DFT results

Cu substituting for Si at the (112)[1-10] symmetric tilt grain boundary in C11b MoSi2 (substituting on the most compressed Si site, one solute atom per 0.82 nm²) was studied in r2SCAN (remark: not checked against measurements), where its bulk-to-segregation-site energy difference for the solute, substitutional in bulk MoSi2 as reference (negative = exothermic segregation) equals -0.30 eV.
The etch step *CuCl + *Cl → CuCl2(g) (the Cu is an adatom, and takes Cl from the terrace) on Cu(111) with 1.1×10¹⁴ cm⁻² Cl adsorbed on the terrace (lateral cell area of 0.88 nm²) was studied in transition-state theory on r2SCAN+rVV10 (remark: not checked against measurements; a higher saddle may lie on the way; the products lie above the transition state; the saddle may be that of another motion), where its log10 of the rate constant of the barrier-crossing step at 25 °C, with k in s⁻¹ equals 9.4, its log10 of the rate constant of the barrier-crossing step at 250 °C, with k in s⁻¹ equals 10.7 and its log10 of the rate constant of the barrier-crossing step at 600 °C, with k in s⁻¹ equals 11.5.
the gas-phase dissociative electron attachment e⁻ + AlH3(NEtMe2) → AlH2(NEtMe2) + H⁻ was studied in PBE0-D3(BJ)//ωB97X-D3(BJ) (remark: not checked against measurements), where its thermochemical threshold at 0 K equals 2.95 eV.
D022 NbPd3 (space group I4/mmm) ((111) top surface, current along [1-10], single crystal with fully diffuse surfaces) was studied in r2SCAN + a Boltzmann size-effect model (remark: not checked against measurements; its bulk resistivity comes from a calculation that missed its lab check), where its thin-film resistivity at 295 K and 5 nm thickness equals 25.5 uOhm cm, its thin-film resistivity at 295 K and 10 nm thickness equals 18.5 uOhm cm and its thin-film resistivity at 295 K and 20 nm thickness equals 14.8 uOhm cm.